DFT results

Formula & Symmetry & Case & Method & Remark & Result \\
\hline
MoRh₂Co & #139 & - & PBEsol+DMFT & - & largest lasting moment of a d shell in the paramagnet 0.810 μB; largest instantaneous moment of a d shell 1.784 μB; mass enhancement of the quasiparticles 1.815 \\
chalcopyrite zinc tin phosphide & #122 & Nb-for-Sn substitution, 1-in-8 replacement & TASK & - & net spin moment of the cell 1 μB; largest spin moment on one atom 0.742 μB \\
MgAgCu₂ & - & (100) thin film, t_film ≈ 10 Å, surface ∥ parent {110}_tet, Au replacing the outermost Ag & HSE06 & - & calculated band gap 0.00 eV \\
K₂PbSeTe & #11 & neutral Pb vacancy, 40 atoms per supercell & optB86b-vdW & doubtful: the moment doesn't fit the electron count, so bands are partly filled on this k-mesh & net spin moment of the cell 0.880 μB; largest spin moment on one atom 0.302 μB \\
HfGaAl & #129 & (001) surface, d_slab = 20.9 Å & GGA-PBEsol & - & surface energy 1.70 J/m2 \\
rhombohedral cesium lead trifluoride & - & neutral F vacancy, 30-atom simulation cell, with respect to the elemental phases & HSE06 & doubtful: it includes the strain energy of another functional's geometry & formation energy 5.09 eV \\
Sr2RuH6 & Fm-3m & - & RPA@r2SCAN & - & formation energy -0.63 eV/atom \\
Y₄AsTe₃ & #139 & (100) surface, d_slab = 15.0 Å & HSE06 & doubtful: it includes the strain energy of another functional's geometry & surface energy 0.42 J/m2 \\
ordered InP₀.₁₂₅As₀.₃₇₅Sb₀.₅ & #160 & neutral P self-interstitial, 48-atom simulation cell, with respect to the elemental phases & MS1 & doubtful: it includes the strain energy of another functional's geometry & formation energy 1.88 eV \\
CrPdAs & Pnma & - & MACE-MPA-0 (machine-learned potential) & - & shear modulus (Hill average) 32.88 GPa; Young's modulus (Hill average) 89.67 GPa; Poisson's ratio (Hill average) 0.364; longitudinal speed of sound in a polycrystal 4.333 km/s; transverse speed of sound in a polycrystal 2.006 km/s; elastic Debye temperature 268.0 K \\
Pb₃Sn₂Se₅ & #71 & (100) surface, d_slab = 8.5 Å & r²SCAN & - & ionization energy 4.63 eV \\
Ag₃ZnIn₈ & - & (111) thin film, t ≈ 11 Å, outermost In atoms replaced with Ga & HSE06 & - & density of states within about 0.2 eV of the Fermi level 0.355 states/eV per atom \\
La₃Pt₄Ga₄ & #71 & - & PET-MAD-S 1.6 (machine-learned potential) & - & elastic Debye temperature 152.3 K \\
CaPdIn₂ & #63 & (001) surface, d_slab = 7.7 Å & GGA-PBEsol & - & calculated band gap 0.00 eV \\
Ti₄Rh₈NiPd₃ & #139 & - & BEEF-vdW & - & calculated band gap 0.00 eV \\
BaMgSiS₄ & #11 & neutral Mg vacancy, 28-atom simulation cell, with respect to the elemental phases & GGA-PBEsol & - & formation energy 3.52 eV \\
ordered Al₂Ge₀.₅Si₀.₅O₅ & #38 & S-for-O substitution (site 4 of 6), 1-in-30 replacement & r²SCAN & doubtful: the cell isn't fully relaxed & calculated widest gap near the Fermi level 3.477 eV; calculated gap between filled and empty levels 3.477 eV \\
ZrP (zirconium monophosphide) & #160 & Sb-for-P substitution (site 2 of 2), 1-in-14 replacement & AM05 & - & density of states within about 0.4 eV of the Fermi level 0.343 states/eV per atom \\
Pd₅AuAl₆ & #10 & (001) surface, d_slab = 6.5 Å & r²SCAN & - & mean distance to the nearest neighbour 2.601 Å; distance between the film's outermost nuclei 4.484 Å; shortest distance between two atoms 2.534 Å \\
SrHOI & #186 & Te-for-I substitution, 1-in-8 replacement & WC & doubtful: it includes the strain energy of another functional's geometry & substitution energy 2.35 eV \\
BaCuBiSe₃ & #11 & (010) surface, d_slab = 10.4 Å & HSE06 & - & mean distance to the nearest neighbour 2.684 Å; distance between the film's outermost nuclei 9.030 Å; shortest distance between two atoms 2.383 Å \\
SnSSe & #15 & atomically thin sheet, 3 monolayers & HISS & - & calculated smallest direct gap 2.235 eV; hole mass (harmonic mean over directions) 0.629 m_e \\
ordered Hf₀.₅Ti₀.₅NbO₄ & #35 & (100) surface, d_slab = 10.1 Å & PBEsol+DMFT & - & calculated band gap 0.00 eV \\
LaY₁₄Zr & #123 & neutral La antisite on the Y site (site 3 of 5), 32 atoms per supercell & GGA-PBEsol & - & density of states within about 0.4 eV of the Fermi level 1.482 states/eV per atom \\
Ga₅AlNP₅ & #6 & neutral N antisite on the P site (site 2 of 5), 24 atoms per supercell & r²SCAN & - & mean outward shift of the defect site's first shell of neighbours -0.286 Å; largest shift of a host atom 0.380 Å \\
ScInGaAlO₆ & #146 & - & GW (G₀W₀@r2SCAN) & - & calculated band gap 4.62 eV \\
PbSi3 & P-4m2 & Al substituting for Pb, 1 in 8 & r²SCAN & - & lattice constant a 4.039 Å; lattice constant c 5.868 Å; mean distance from the doped site to its 4 nearest neighbours 2.448 Å; change in volume per atom -1.558 % \\
Ga3AlAs4 & P-4m2 & Ge substituting for As (next to 2 Al and 2 Ga), 1 in 16 & GGA-PBEsol & doubtful & substitution energy 1.39 eV \\
InAlGa2As2P2 & Pm & - & r2SCAN0 & - & calculated band gap 2.61 eV \\
CuAl₄ & #166 & (0001) surface, d_slab = 11.1 Å & HSE06 & - & work function 3.95 eV \\
ordered Ga₀.₂Al₀.₈As₀.₂Sb₀.₈ & #160 & (112̄0) surface, d_slab = 8.6 Å & vdW-DF3-opt2 & - & ionization energy 5.07 eV \\
FeCo₅Ga₆ & #71 & (001) surface, d_slab = 6.0 Å & MACE-MPA-0 (machine-learned potential) & - & surface energy 1.51 J/m2 \\